Simulation summary

We ran DFT (LDA) on a neutral missing iridium atom (v_Ir) (5-fold site) in NpIr₂Si₂ (neptunium iridium silicide) in P4/nmm, tetragonal (40-atom simulation cell) (remark: not the ground state) and found that its D(E) averaged from about 0.4 eV below to about 0.4 eV above EF is 1.752 states/eV per atom, its degree of spin polarisation around EF is 68.42 %, its net spin magnetisation per cell is 27.73 μB and its maximum atom-resolved spin moment is 3.323 μB. We ran r2SCAN+rVV10 on silicon-site indium (In_Si) in CFe₆Si₂ in P6̄2m, hexagonal (1/6 substitution) and found that its D(E) averaged from about 0.4 eV below to about 0.4 eV above EF is 0.446 states/eV per atom, its degree of spin polarisation around EF is -55.84 %, its net spin magnetisation per cell is 39.3 μB and its maximum atom-resolved spin moment is 2.514 μB. We ran DFT-r2SCAN on a neutral Ni-on-Al antisite in NiCu2Al4 in I4/mmm (28-atom cell) and found that its D(E) averaged from about 0.4 eV below to about 0.4 eV above EF is 0.311 states/eV per atom. When Au substituting for Mo in β-MoGe2 in I4/mmm (1 in 16) is calculated with HSE03, the D(E) averaged from about 0.4 eV below to about 0.4 eV above EF is 0.170 states/eV per atom.